Computed values

- Pt2Se3S, sheet: GGA-PBEsol ΔEf -0.38 eV atom⁻¹
- tetragonal Sr2TiZrO6 [No. 124]: DFT-LDA (remark: doubtful: it includes the strain energy of another functional's geometry) ΔEf -3.59 eV atom⁻¹